First-principles data

OH-terminated m-ZrO$_2$($\bar{1}$11) (4.5 bridging OH nm⁻²), O atom (bonded to C and Si, and to Zr of the surface; accepting an H bond from O; one of 3 alike) of intact adsorbed Si(nPr)(OMe)3, coverage 0.75 per nm²
functional: HSE06 ΔSCF on r2SCAN+rVV10 geometries
remark: its lab check passed, but had no case like this; a bond of the surface opens
core-level O 1s binding energy (from the vacuum level of the adsorbate-free surface, calibrated to one measured line): 537.42 eV
core-level O 1s binding-energy shift (relative to the substrate's own line): 2.79 eV

NH$_2$/NH$_3$-terminated AlN(0001) (3:1, one ligand on every top Al) after NH$_2$-to-Br exchange at 9.0 sites/nm², 1.00 nm² cell
functional: RPBE//r2SCAN+rVV10
remark: a rebuilt layer, which a real surface needn't reach; the polar slab has an unscreened field
shift of the vacuum level from the unmodified surface (against the potential deep in the slab): 3.06 eV

tetragonal (P42/nmc) HfO$_2$:Al,H with Al at a cation-site fraction of 6.25% and H at an anion-site fraction of 3.12%, stress-free, one quasi-random Hf30Al2O62H2 cell
functional: r2SCAN+rVV10
effective coordination number of H: 2.6
mean bond length of H: 2.073 Å

(2×2)-O/Ru(0001), 0.25 ML in hcp hollow sites, band of the symmetric Ru-O stretch of O bonded to In and three Ru (mixed with the O-In stretch of In bonded to two C and O; one mode per cell) at the reacting site after the step InMe3 → InMe2* + Me*, 1.0 nm² cell
functional: rev-vdW-DF2
remark: the product may have lower forms
mean length of the stretching bonds: 2.081 Å

Zn_Hf point defect close to the interface of amorphous HfO$_2$ on amorphous InGa$_3$Zn$_2$O$_8$, 5.6 Å into the amorphous HfO2 from interface 2, at a site bonded to 7 O
functional: TASK
remark: one site in one model; includes a wider rearrangement of the stack; involves a charge at which the stack's own anions bond to each other; not converged with the cell's size; the same calculation in HSE06 missed its lab check
effective correlation energy U (charge +1): -0.44 eV
effective correlation energy U (charge 0): 0.73 eV
effective correlation energy U (charge -1): -0.12 eV

O(ads) on the (Co,Si)-terminated (110) face of CoSi$_2$, 1.2 O atoms/nm², most stable site
functional: rev-vdW-DF2
remark: this method missed its lab check on pure metals
adsorption energy (O taken from gaseous H2O minus H2, negative if exothermic): -1.24 eV

non-crystalline In-Zn oxide of metal composition In:Zn = 5:1, O atom (bonded to 3 In and 1 Zn; 3.09 Å from the defect) at an O vacancy holding one H (charge +1; as H on metal; the missing O was bonded to 2 In and 1 Zn; nearest metals Zn at 1.9 Å, In at 2.2 Å, In at 2.6 Å, Zn at 2.7 Å and In at 3.3 Å)
functional: LAK on r2SCAN geometries
remark: such values missed their lab check; a learned potential made the glass; includes a lasting rearrangement of the glass
quadrupole coupling C_Q of ¹⁷O: 3.58 MHz

cubic yttrium(III) oxide [Ia$\bar{3}$, no. 206], Hf substitutional on Y paired with an Al substitutional on Y (HfY–AlY), charge -1, C1 symmetry, local vibrational mode: the 2nd highest of 2 found about its light atoms, mainly a stretch of O-Al
functional: RPBE at r2SCAN's lattice
remark: its lab check passed, but had no case like this
harmonic wavenumber: 645 cm-1

the gas-phase dissociative ionization e⁻ + LaH(tBu)2 → LaH(tBu) + tBu⁺ + 2 e⁻
functional: PBE0-D3(BJ)//ωB97X-D3(BJ)
remark: not checked against measurements
thermochemical threshold energy at 0 K: 9.05 eV

IGZO [P2/m, no. 10], Sn substitutional on In paired with a Li substitutional on Zn (SnIn–LiZn), with its cations ordered, on the In site with 6 O neighbours at a mean 2.19 Å, net spin 1 μB at charge +1 and 0 μB at charge 0, in a metastable form at charge +1
functional: HISS
remark: the pair isn't bound at some charges; from an extrapolated curve; such values missed their lab check
relaxation energy (charge +1, from the geometry of charge 0): 1.18 eV
Huang Rhys factor (charge +1, from the geometry of charge 0): 34

Rh(acac)3* ⟶ Rh(CH$_3$C(O)CHC(CH$_2$)O)(acac)2* + H* over Rh(211) at a precoverage of 5.6 O nm⁻², 1.78 nm² cell, acac: acetylacetonate
functional: harmonic transition-state theory on RPBE//rev-vdW-DF2
remark: may be too fast, as any rise to the separated fragments isn't counted; the reactant is unbound in this method, so this means little
log10 of the forward rate constant in s⁻¹ (200 °C): 4.6
log10 of the forward rate constant in s⁻¹ (300 °C): 5.9
log10 of the forward rate constant in s⁻¹ (400 °C): 6.8

hafnium disilicide [Cmcm, no. 63], free-standing [001] nanowire (d = 1.3 nm), 30 atoms per repeat, as Hf10Si20, 300 K, current along the wire, by projection on atomic spheres
functional: DFT (r2SCAN)
share of the ballistic conductance (on the undercoordinated atoms): 81.0 %

gallium(III) arsenide [F$\bar{4}$3m, no. 216], oxygen interstitial at the Ga-core 30-degree Shockley partial, Burgers vector 1/6⟨112⟩, line along ⟨110⟩, glide plane (111), core structure: glide set, with its core atoms paired along the line, one defect per 16.0 Å of line
functional: HSE06 on r2SCAN geometries
remark: the same calculation in r2SCAN missed its lab check in Si
binding energy to the dislocation (positive if they attract, charge 0): 1.40 eV

β-Si3N4(0001) with 6.0 NH2 and 6.0 NH per nm², band of the C-N stretch of N bonded to C and Mo (mixed with the Mo-N stretch of N bonded to C and Mo; the higher in wavenumber of 2 such; one mode per cell) at the reacting site after the step N-H* + Mo(NtBu)2(NMe2)2 → N-Mo(NtBu)2(NMe2)* + HNMe2, 1.5 nm² cell
functional: rev-vdW-DF2
remark: not checked against measurements; the product may have lower forms
infrared intensity (per cell, field normal to the surface): 47 km/mol

the reaction 5 Ti(C6H6)2(g) + 3 SiH3CH3(g) → Ti5Si3(s) + 10 C6H6(g) + 3/2 C2H4(g) + 6 H2(g)
functional: ωB97M-V with measured sublimation enthalpies and rev-vdW-DF2's formation energy of the solid
remark: this method missed its lab check
reaction enthalpy at 298 K: -8.07 eV

amorphous mixed oxide of indium, gallium and zinc in the atomic proportions 2:1:3, Zn atom (bonded to 4 O at 1.95 to 2.02 Å), defect-free, quenched sample 5
functional: DFT (r2SCAN)
remark: such values missed their lab check; a learned potential made the glass
quadrupole coupling C_Q of ⁶⁷Zn: 19.5 MHz
field-gradient asymmetry η: 0.67